compound & space group & functional & C$_{abs}$/V of a small sphere in water (400–700 nm) [μm²/μm³] & C$_{abs}$/V of a small sphere in water (700–1350 nm) [μm²/μm³] \\
\hline
Ti5H6 & Immm & DFT (r2SCAN) & 15 & 6.0 \\
Ag$_{4}$AuGa$_{3}$ & I4/mmm, #139 & DFT (r2SCAN) & 13 & 1.9 \\
Cr$_{3}$GaC & Pm$\bar{3}$m, #221 & DFT (r2SCAN) & 11 & 3.1 \\
ordered Zn$_{2}$Ga$_{0.5}$Al$_{0.5}$ & F$\bar{4}$3m, #216 & DFT (r2SCAN) & 2.5 & 0.62 \\
SrIrBN & P4/nmm, #129 & DFT (r2SCAN) & 37 & 4.8 \\
Ba4O3 & R-3m & r2SCAN+rVV10 & 11 & 31 \\
BaSrIn$_{2}$Ge$_{2}$ & P$\bar{3}$m1, #164 & DFT (r2SCAN) & 13 & 6.7 \\
NbPt$_{12}$Al$_{3}$ & P4/mmm, #123 & DFT (r2SCAN) & 8.8 & 2.7 \\
Pd$_{2}$Au$_{5}$Zn$_{5}$ & C2/m, #12 & DFT (r2SCAN) & 24 & 2.2 \\
Sc$_{2}$Pd$_{2}$Zn & Immm, #71 & DFT (r2SCAN) & 22 & 6.0 \\
ScZr$_{4}$ & Imma, #74 & DFT (r2SCAN) & 13 & 5.1 \\
La$_{2}$Pd$_{6}$Sb$_{3}$ & P$\bar{6}$2m, #189 & DFT (r2SCAN) & 20 & 5.6 \\
Y2InSn & P4/mmm & DFT (r2SCAN) & 14 & 7.2 \\
Hf2ZrCo3 & Cmmm & DFT (r2SCAN) & 10 & 7.8 \\
Sc$_{2}$TiGaC & P4/mmm, #123 & DFT (r2SCAN) & 11 & 2.8 \\
Ca2CuSi & Amm2 & DFT (r2SCAN) & 22 & 7.3 \\